{"compound": "Zr2TiTaSi4", "space_group": "Pmm2", "method": "LDA", "D(E) averaged from about 0.2 eV below to about 0.2 eV above E_F [states/eV per atom]": 0.448}